DFT results

Crystal  Space group  Case  Theory  Remark  Defect formation energy [eV]
Al₂GaInN₄  No. 12  neutral nitrogen monovacancy (next to 3 Al, 2 Ga and 1 In), 32-atom cell, μ_i = μ_i(pure element)  r2SCAN+rVV10+SOC  -  4.02
GeSi₂  No. 69  neutral germanium monovacancy (next to 2 Ge and 2 Si), supercell of 60 atoms, under silicon-rich conditions  DFT-r2SCAN  -  3.35
C₂Ti₂V  No. 12  neutral vanadium-on-titanium antisite (4-fold site), 30-atom cell, μ_i = μ_i(pure element)  PET-OMat-S (machine-learned potential)  -  0.46
SrAgAl6  P4/mmm  neutral Ag vacancy, 32-atom cell, from the pure elements  PET-MAD-S 1.6 (machine-learned potential)  -  1.33
CuMnPd₁₄  No. 123  neutral palladium monovacancy (site 3 of 5), 32-atom cell, μ_i = μ_i(pure element)  DFT-PBEsol  -  1.65
Fe₆Ge₂P  No. 189  neutral iron monovacancy (13-fold site), 27-atom cell, μ_i = μ_i(pure element)  DFT (LDA)  doubtful: it includes the strain energy of another functional's geometry  0.55
NbTiZn₄  No. 216  neutral titanium-on-niobium antisite, 24-atom cell, μ_i = μ_i(pure element)  DFT (LDA)  doubtful: it includes the strain energy of another functional's geometry  -0.21
LaZrGe  P4/nmm  neutral La vacancy, 24-atom cell, from the pure elements  DFT-PBEsol  -  3.03
Co₃Pd  No. 123  neutral cobalt-on-palladium antisite, supercell of 32 atoms, under palladium-rich conditions  DFT-r2SCAN  -  0.02
K2CaSnO4  P2/m  neutral Ca-on-K antisite (site 2 of 2), 32-atom cell, from the pure elements  r2SCAN+D3(BJ)-ATM  -  -1.03
Al₃Ca₂Pt  No. 194  neutral aluminum-on-platinum antisite, 36-atom cell, μ_i = μ_i(pure element)  DFT-PBEsol  -  2.16
In₂La₄O  No. 139  neutral lanthanum monovacancy (next to 2 O), 35-atom cell, μ_i = μ_i(pure element)  DFT-HSE06  doubtful: it includes the strain energy of another functional's geometry  1.65
In₂N₃Sc  No. 156  neutral indium monovacancy (site 2 of 2), 24-atom cell, μ_i = μ_i(pure element)  TM  doubtful: it includes the strain energy of another functional's geometry  6.06
BiInNi₂O₆  No. 146  neutral oxygen monovacancy (next to 2 Ni), 40-atom cell, μ_i = μ_i(pure element)  DFT-PBEsol  doubtful: the cell isn't fully relaxed  1.62
Al₂AuMg₈  No. 71  neutral hydrogen interstitial, 44-atom cell, μ_i = μ_i(pure element)  r2SCAN-L  doubtful: it includes the strain energy of another functional's geometry  0.02
Hf₄NO  No. 2  neutral hafnium monovacancy (next to 1 N and 2 O), 36-atom cell, μ_i = μ_i(pure element)  DFT-r2SCAN  -  3.31